Crystal & System & Theory & Remark & Result \\
\hline
one He atom on free-standing monolayer h-BN with a divacancy & at its physisorption site & r2SCAN+rVV10 & - & total spin magnetic moment 0.00 μ_B \\
a Si vacancy with added 3 H near the interface of amorphous SiO2 on amorphous InGaZnO4 & 1.8 Å into the amorphous SiO2 from interface 1 & HSE06 hybrid DFT & one site in one model & net spin polarization N↑ − N↓ in charge state -1 0.00 μ_B \\